Simulation summary

rev-vdW-DF2 gives the band of the O-H stretch of hydrogen-bonded OH bonded to Si (the higher in wavenumber of 2 such; one mode per cell) at the reacting site after the step O-H* + Mo(NMe2)4 → O-Mo(NMe2)3* + HNMe2 on α-cristobalite SiO2(101) with 4.9 single silanols per nm² (1.6 nm² cell) (remark: not checked against measurements; the product may have lower forms) an infrared intensity per cell for polarization perpendicular to the surface of 13 km/mol. rev-vdW-DF2 predicts that the band of the Si-H stretch of SiH bonded to three Si (2 modes per cell) beside the reacting site before the step Ga(CH3)3(g) → Ga(CH3)2* + CH3* (at two bonded surface atoms (bare Si and bare Si)) on Si(110) covered with hydrogen except at the reacting site (1.3 nm² cell) (remark: not checked against measurements) has an infrared intensity per cell for polarization perpendicular to the surface of 15 km/mol.